Crystal  Symmetry  System  Functional  Remark  Result
BF3 adsorbed on AlN(0001), with NH2 on three in four of the top Al atoms and NH3 on the rest  -  coverage 1.00 per nm², intact  ωB97M-V//r2SCAN+rVV10  not checked against measurements; the slab has an unscreened polarization field  E_ad (negative values indicate attraction to the surface) -1.11 eV
gaseous TiFCl3  -  name: trichlorofluorotitanium  CCSD(T)//ωB97X-D3(BJ)  -  ionization energy without geometry relaxation 11.95 eV
gas-phase dissociative electron attachment e⁻ + TiCp(OMe)2 → Ti(OMe)2 + Cp⁻  -  -  r2SCAN-D4//ωB97X-D3(BJ)  not checked against measurements  thermochemical reaction threshold ΔE(0 K) 2.31 eV
HCN adsorbed on the Ru (10-15) facet  -  -  RPBE//rev-vdW-DF2  the same calculation in rev-vdW-DF2 missed its lab check on binding energies  Gibbs adsorption energy within the harmonic approximation at 200 °C and 10 Pa -0.51 eV; Gibbs adsorption energy within the harmonic approximation at 300 °C and 10 Pa -0.25 eV; Gibbs adsorption energy within the harmonic approximation at 400 °C and 10 Pa 0.01 eV
neutral He atom interacting with a neutral Cs atom in vacuum  -  lowest electronic state found, relative to the separate atoms  scalar-relativistic MP2  not checked against measurements  E_int at R = 0.4 Å 487.4 eV; E_int at R = 0.45 Å 367.4 eV; E_int at R = 0.5 Å 283.3 eV; E_int at R = 0.6 Å 174.1 eV; E_int at R = 0.7 Å 109.8 eV; E_int at R = 0.8 Å 71.30 eV
otherwise H-covered Si(001)-2×1, with one P atom in the nearest like top site that isn't bonded to the site  -  reaction Cl* + H* → HCl(g) (recombinative desorption) at the two atoms of one dimer (Si-Cl and Si-H), no H on P, 2.36 nm² cell  r2SCAN+rVV10  this method missed its lab check on barriers; a bare dimer is flat rather than buckled in some state; a lower path may exist; no saddle was found  forward activation energy 3.04 eV; maximum uphill energy along the full pathway through desorption, from any state to any later one 3.04 eV
In-Ga-Zn oxide (amorphous, 1:3:6 metal atomic ratio)  -  Zn atom (neighbours O at 1.90, 1.93, 1.99 and 2.06 Å; nearest metal Ga at 2.71 Å; 4.25 Å from the defect) at an O vacancy (charge +1; the missing O was bonded to 2 Ga and 2 Zn; nearest metals Ga at 1.9 Å, Zn at 2.4 Å, Zn at 2.4 Å, Ga at 2.7 Å and Ga at 3.5 Å)  HSE06 on r2SCAN geometries  a learned potential made the glass; this form is never the stable one in HSE06  s-projected atomic spin population (PAW sphere) 0.001 electrons; spin-up minus spin-down p occupancy of the atom's PAW sphere 0.001 electrons; atomic d spin population ρ_d within the PAW radius 0.001 electrons
bare Mo(110)  -  surface Mo atom (bonded to 10 Mo, and to N of the adsorbate; 0.1 Å above the adsorbate-free surface's top heavy atom; one of 2 alike) beside the adsorbed product of the step SiMe3(NMe2) → SiMe3* + NMe2*, coverage 0.89 per nm²  PBEsol ΔSCF on r2SCAN+rVV10 geometries  its lab check passed, but had no case like this; the product may have lower forms  Mo 3d5/2 core-level binding energy (CLBE, Fermi-level reference, aligned to one measured peak) 227.74 eV; Mo 3d5/2 BE shift from the substrate signal -0.15 eV
LaPtGa  Pnma  r2SCAN structure, axes b < a < c  LAK  -  G/A (ballistic) across (001) 0.291 ×10¹⁵ S/m²; G/A (ballistic) across (100) 0.308 ×10¹⁵ S/m²; G/A (ballistic) across (010) 0.336 ×10¹⁵ S/m²; G/A (ballistic) across (110) 0.346 ×10¹⁵ S/m²; G/A (ballistic) across (101) 0.306 ×10¹⁵ S/m²; G/A (ballistic) across (011) 0.333 ×10¹⁵ S/m²
amorphous SiO2 with 4.1 Si-CH3 groups/nm²  -  Cl atom (bonded to Al; one of 3 alike) of intact adsorbed AlCl3, coverage 0.69 per nm²  r2SCAN ΔSCF on r2SCAN+rVV10 geometries  its lab check passed, but had no case like this; one small patch, and a learned potential made the glass  Cl 2p3/2 binding energy (referenced to the vacuum level of the adsorbate-free surface, calibrated to one measured line) 203.83 eV
reaction CH* → C* + H* on N-terminated ε-TaN(10-11)  -  -  RPBE//rev-vdW-DF2  -  energy barrier for the surface reaction from the adsorbed initial state 1.98 eV
CoSi2  Fm-3m  off-center W on Co's site  r²SCAN  not checked against measurements  formation energy relative to the most stable W site in the extreme Co-rich limit, where a native defect has zero formation energy 1.78 eV; formation energy relative to the most stable W site in the extreme Si-rich limit, where a native defect has zero formation energy 0.69 eV; E_f − E_f,min for W sites at mid-range chemical potentials 1.16 eV
amorphous Si3N4 with 4.3 NH2 and 4.3 NH per nm²  -  reaction [C7H5O2]* + Ru(tmm)(CO)3 → [C7H5O2]Ru(tmm)(CO)2* + CO (Ru(tmm)(CO)3 = tricarbonyl(trimethylenemethane)ruthenium) at a full inhibitor layer of benzoic acid (bound by PhCOOH + NH2* → C7H5O2* + NH3; 4.3 per nm²), 1.16 nm² cell, gas at 10 Pa  transition-state theory on optB88-vdW//r2SCAN+rVV10  not checked against measurements; from a constrained structure, not a true saddle; its edge-sharing tetrahedra may be unusually reactive; one patch of a glass that a learned potential made; the final products' energy is unknown; the slab has a lower form; with estimated vibrations  base-10 logarithm of the per-site net rate in s⁻¹ at 150 °C, assuming no competing reactions -58.6; base-10 logarithm of the per-site net rate in s⁻¹ at 250 °C, assuming no competing reactions -47.5; base-10 logarithm of the per-site net rate in s⁻¹ at 350 °C, assuming no competing reactions -39.9
reaction MoCl5* + SiCl3* → MoCl4* + SiCl4* on the Si-terminated tetragonal MoSi2(112) surface  -  -  rev-vdW-DF2  this method puts whole depositions too far uphill  ΔE of reaction with adsorbates at infinite separation 0.95 eV
aqueous Ge(OH)3-OGe(OH)3 + H2SO4 reaction (Ge–O cleavage, GeO2 cluster model)  -  3 further explicit waters, etchant at 1 mol/L, its parts already together, associative path  PBE0-D3(BJ)/SMD//B3LYP-D4  this method missed its lab check; in ωB97M-V/SMD it lies below a neighboring minimum, so is no barrier from that side  ΔG(separated reactants → TS2) at 25 °C (H transfer) 32.6 kJ/mol; Gibbs free energy of TS3 (H transfer) relative to the separated reactants at 25 °C 31.3 kJ/mol; fourth transition-state free energy with respect to infinitely separated reactants (germanium–oxygen bond cleavage, 25 °C) 32.8 kJ/mol
gas-phase reaction SiF3(NHiPr) → SiF3 + NHiPr  -  -  PBE0-D3(BJ)  -  Si-N bond length to the leaving ligand in the reactant 1.667 Å; sum of Wiberg-Mayer bond orders to the leaving ligand 0.92; k_rel (relaxed force constant) of the bond undergoing dissociation 530 N/m; Q_Bader(L), L = leaving ligand, reactant geometry -0.74 e; electronic dissociation energy to frozen fragments 476 kJ/mol
a free-standing (001) film of 6 cation layers cut from θ (C2/m) Al2O3  -  indexed on a 11.8 × 2.9 × 5.6 Å cell, 2×1 cell, with 2 H2O taken up on each face per 34 Å² cell  one-shot HSE06 on r2SCAN+rVV10 orbitals and geometries  this method missed its lab check; sensitive to the arrangement of H; the k-mesh can miss a band edge  ionization energy from the bulk VBM averaged over both surfaces 7.79 eV
AlSb  F-43m  In on Al's site at the intrinsic stacking fault on (111), charge 0  r2SCAN (VASP)  not checked against measurements  ΔE_seg (site adjacent to the fault plane, nearest position, negative = segregation favored) -0.018 eV
CH3N(C)CH2* → CH3NC* + CH2* on Ir(111)  -  -  optB88-vdW//rev-vdW-DF2  the same calculation in rev-vdW-DF2 missed its lab check; the barrier may be too low, as DFT didn't follow the whole path  energy barrier for the surface reaction from the adsorbed initial state 0.78 eV
gaseous HfI3⁻  -  singlet, anion of: hafnium triiodide  ωB97X-D3(BJ)  a ground state's spin is unsure  shortest central atom–ligand distance d(Hf–I) 2.708 Å; maximum centre-to-ligand Hf–I distance 2.740 Å; smallest ∠(I–Hf–I) 103 °; max. bond angle I-Hf-I 129 °
gas-phase dissociative ionization e⁻ + LaMeCl2 → LaCl2 + CH3⁺ + 2 e⁻  -  -  B2GP-PLYP-D3(BJ)//ωB97X-D3(BJ)  not checked against measurements  thermochemical reaction threshold ΔE(0 K) 12.43 eV
GaN (gallium nitride)  -  Mn substitutional on Ga adjacent to the Ga vacancy, net spin 1 μB at charge +2 and 2 μB at charge +1  HISS  the spin is unsure; may be a broken-symmetry spin state; such values missed their lab check  PL FWHM (0 K, electron capture, initial charge +2) 0.43 eV
Cl on the clean (-111) surface of monoclinic HfO2  -  coverage 0.76 per nm²  ωB97M-V//r2SCAN+rVV10  not checked against measurements  E_ad (negative values indicate attraction to the surface) -1.51 eV; adsorption energy relative to ½ Cl2 -0.26 eV
a-Ga-Zn-O (cation ratio Ga:Zn = 1:1)  -  Zn atom (bonded to 4 O; 3.47 Å from the defect) at an O vacancy holding one H (charge -1; as H on metal; the missing O was bonded to 2 Ga and 2 Zn; nearest metals Zn at 1.9 Å, Ga at 2.1 Å, Ga at 2.1 Å, Zn at 2.2 Å and Zn at 3.2 Å)  r²SCAN  not checked against measurements; a learned potential made the glass; metals trap two of the electrons, and in HSE06 such forms are almost never as stable as charge +1; without the cell's charged background, about 0.2 eV higher per unit of positive charge; with the core hole its sign may differ  initial-state chemical shift of the Zn 1s binding energy from its mean in the defect-free film -0.88 eV; change in the atom's initial-state Zn 1s binding energy on introducing the defect -0.14 eV